Calculated properties

At the DFT (r2SCAN) level, KTmAgO2 (R-3m) shows an atomic volume of 18.0 A^3/atom.

At the r2SCAN+D4 level, Ge2Sb4Te3 (P-3m1) shows an atomic volume of 31.4 A^3/atom.